First-principles data

[DFT-r2SCAN] tetragonal La₁₂AgIn₃ (space group P4/mmm): average Bader volume per La atom = 30.0 Å3, average Bader volume per Ag atom = 35.1 Å3, average Bader volume per In atom = 40.8 Å3
[r²SCAN+rVV10] orthorhombic RbI₂Br₄ (space group Fddd): average Bader volume per Rb atom = 29.2 Å3, average Bader volume per I atom = 40.9 Å3, average Bader volume per Br atom = 39.1 Å3
[r²SCAN+rVV10] monoclinic Cs₂US₂F₂ (space group C2/m): average Bader volume per Cs atom = 36.2 Å3, average Bader volume per U atom = 19.0 Å3, average Bader volume per S atom = 35.5 Å3, average Bader volume per F atom = 16.1 Å3
[r²SCAN+rVV10] monoclinic Ba₂AlSbAs (space group P2₁/m): average Bader volume per Ba atom = 31.0 Å3, average Bader volume per Al atom = 16.9 Å3, average Bader volume per Sb atom = 54.9 Å3, average Bader volume per As atom = 41.3 Å3
[DFT-r2SCAN] triclinic Hf₃TaMn₈ (space group P1): average Bader volume per Hf atom = 15.2 Å3, average Bader volume per Ta atom = 18.6 Å3, average Bader volume per Mn atom = 15.1 Å3
[DFT-r2SCAN] orthorhombic CuMnNbS₄ (space group Imma): average Bader volume per Cu atom = 13.6 Å3, average Bader volume per Mn atom = 10.5 Å3, average Bader volume per Nb atom = 12.3 Å3, average Bader volume per S atom = 23.2 Å3
[DFT-r2SCAN] monoclinic Fr₂Zn₃F₈ (space group C2/m): average Bader volume per Fr atom = 40.6 Å3, average Bader volume per Zn atom = 9.1 Å3, average Bader volume per F atom = 15.3 Å3
[DFT-r2SCAN] orthorhombic TaNb₁₂In₃ (space group Pmmm): average Bader volume per Ta atom = 19.9 Å3, average Bader volume per Nb atom = 17.9 Å3, average Bader volume per In atom = 21.1 Å3
[DFT-r2SCAN] monoclinic ScMn₂Pd₈ (space group C2/m): average Bader volume per Sc atom = 9.8 Å3, average Bader volume per Mn atom = 11.2 Å3, average Bader volume per Pd atom = 16.9 Å3
[r²SCAN+U] K2CoF6 (space group Fm-3m): average Bader volume per K atom = 18.3 Å3, average Bader volume per Co atom = 6.0 Å3, average Bader volume per F atom = 14.5 Å3
[DFT-r2SCAN] monoclinic Cu₅Ge₄ (space group C2): average Bader volume per Cu atom = 12.3 Å3, average Bader volume per Ge atom = 17.7 Å3
[r²SCAN+rVV10] orthorhombic K₂LiTiAs₂ (space group Ibam): average Bader volume per K atom = 23.0 Å3, average Bader volume per Li atom = 4.0 Å3, average Bader volume per Ti atom = 12.9 Å3, average Bader volume per As atom = 44.1 Å3
[DFT-r2SCAN] tetragonal NdPd₂As₂ (space group I4/mmm): average Bader volume per Nd atom = 20.1 Å3, average Bader volume per Pd atom = 18.2 Å3, average Bader volume per As atom = 19.5 Å3
[DFT-r2SCAN] tetragonal NpCoBeP₂ (space group I4̄m2): average Bader volume per Np atom = 19.1 Å3, average Bader volume per Co atom = 11.5 Å3, average Bader volume per Be atom = 2.1 Å3, average Bader volume per P atom = 19.1 Å3
[DFT-r2SCAN] tetragonal ordered RuGa₀.₂Al₀.₈ (space group P4/mmm): average Bader volume per Ru atom = 20.5 Å3, average Bader volume per Ga atom = 10.8 Å3, average Bader volume per Al atom = 4.9 Å3
[DFT-r2SCAN] RaCl2·H2O (space group Pnma): average Bader volume per Ra atom = 29.6 Å3, average Bader volume per O atom = 17.6 Å3, average Bader volume per H atom = 2.6 Å3, average Bader volume per Cl atom = 34.1 Å3
[r²SCAN+rVV10] triclinic AuGaTe₃ (space group P1̄): average Bader volume per Au atom = 25.0 Å3, average Bader volume per Ga atom = 17.7 Å3, average Bader volume per Te atom = 35.8 Å3
[DFT-r2SCAN] pyrochlore Sm₂Zr₂O₇: average Bader volume per Sm atom = 15.3 Å3, average Bader volume per Zr atom = 10.1 Å3, average Bader volume per O atom = 14.1 Å3
[DFT-r2SCAN] tetragonal Y₂Pt₄AlSn₃ (space group P4̄m2): average Bader volume per Y atom = 16.9 Å3, average Bader volume per Pt atom = 27.1 Å3, average Bader volume per Al atom = 8.1 Å3, average Bader volume per Sn atom = 19.4 Å3
[r²SCAN+U] monoclinic Sr₂TaVO₆ (space group P2₁/c): average Bader volume per Sr atom = 15.8 Å3, average Bader volume per Ta atom = 8.8 Å3, average Bader volume per V atom = 7.7 Å3, average Bader volume per O atom = 12.8 Å3
[r²SCAN+U] trigonal RbNiAsF₆ (space group P3): average Bader volume per Rb atom = 27.0 Å3, average Bader volume per Ni atom = 9.4 Å3, average Bader volume per As atom = 12.7 Å3, average Bader volume per F atom = 15.4 Å3
[DFT-r2SCAN] LiSrLaS3 (space group Pnma): average Bader volume per Li atom = 3.2 Å3, average Bader volume per Sr atom = 19.1 Å3, average Bader volume per La atom = 21.0 Å3, average Bader volume per S atom = 31.4 Å3
[DFT-r2SCAN] tetragonal Ba₂NiZnN (space group P4/mmm): average Bader volume per Ba atom = 27.4 Å3, average Bader volume per Ni atom = 19.7 Å3, average Bader volume per Zn atom = 31.3 Å3, average Bader volume per N atom = 14.6 Å3
[DFT-r2SCAN] tetragonal Sc₂WNi₉ (space group P4/mmm): average Bader volume per Sc atom = 9.3 Å3, average Bader volume per W atom = 13.5 Å3, average Bader volume per Ni atom = 12.6 Å3
[DFT-r2SCAN] rhombohedral La₃Y₅S₈ (space group R3̄m): average Bader volume per La atom = 22.4 Å3, average Bader volume per Y atom = 15.6 Å3, average Bader volume per S atom = 27.3 Å3
[DFT-r2SCAN] Sr2Ag4SbAs3 (space group P-4m2): average Bader volume per Sr atom = 20.0 Å3, average Bader volume per Ag atom = 21.4 Å3, average Bader volume per Sb atom = 28.1 Å3, average Bader volume per As atom = 26.1 Å3
[r²SCAN+rVV10] orthorhombic Sr₂MgAs₂ (space group Cmc2₁): average Bader volume per Sr atom = 20.9 Å3, average Bader volume per Mg atom = 7.3 Å3, average Bader volume per As atom = 46.6 Å3
[DFT-r2SCAN] tetragonal YMnRhGe₂ (space group I4̄m2): average Bader volume per Y atom = 15.6 Å3, average Bader volume per Mn atom = 12.6 Å3, average Bader volume per Rh atom = 20.2 Å3, average Bader volume per Ge atom = 19.6 Å3
[r²SCAN+rVV10] monoclinic Rb₄Zr₆CCl₁₈ (space group C2/m): average Bader volume per Rb atom = 28.3 Å3, average Bader volume per Zr atom = 12.8 Å3, average Bader volume per C atom = 15.7 Å3, average Bader volume per Cl atom = 31.4 Å3
[DFT-r2SCAN] monoclinic HfZrTiNi₄As₄ (space group Pm): average Bader volume per Hf atom = 13.3 Å3, average Bader volume per Zr atom = 13.5 Å3, average Bader volume per Ti atom = 10.5 Å3, average Bader volume per Ni atom = 12.9 Å3, average Bader volume per As atom = 20.5 Å3
[DFT-r2SCAN] trigonal HfTiBiP (space group P3̄m1): average Bader volume per Hf atom = 14.7 Å3, average Bader volume per Ti atom = 11.0 Å3, average Bader volume per Bi atom = 31.4 Å3, average Bader volume per P atom = 23.1 Å3
[DFT-r2SCAN] orthorhombic SrCa₃Pd (space group Amm2): average Bader volume per Sr atom = 30.7 Å3, average Bader volume per Ca atom = 32.6 Å3, average Bader volume per Pd atom = 55.8 Å3